Simulation summary

crystal; space group; method; refractive index in the long-wavelength limit; clamped-ion dielectric permittivity ε(∞); RI at 589 nm; long-wavelength refractive-index anisotropy; birefringence at 589 nm; Vd
Cs3K2TlBr6; C2/m; r²SCAN+rVV10 shifted to the HSE06 gap; 1.71; 2.93; 1.75; 0.007; 0.008; 28
KLiTlCl3; P21/m; r²SCAN+rVV10 shifted to the HSE06 gap; 1.72; 2.96; 1.76; 0.035; 0.039; 29